Computed values

Calculations on MgHf2Ir3 intermetallic (P4/mmm, #123) with DFT-HSE06 yield a theoretical VBM–CBM gap of 0.00 eV.
Calculations on a (100) film of InP (about 14 Å thick, with Sb for the outermost P) with DFT-r2SCAN yield a theoretical VBM–CBM gap of 0.48 eV.